According to r2SCAN meta-GGA, K interstitial at the perfect 60° dislocation in elemental silicon (Si) (Fd-3m) (Burgers vector 1/2⟨110⟩, line along ⟨110⟩, glide plane (111), core structure: glide set, with a 5/7 ring and its core atoms paired along the line, one defect per 15.4 Å of line) has a distance from K to its nearest atom (in the bulk, charge +1) of 2.59 Å and a Löwdin charge of K (in the bulk, charge +1) of 0.85 e.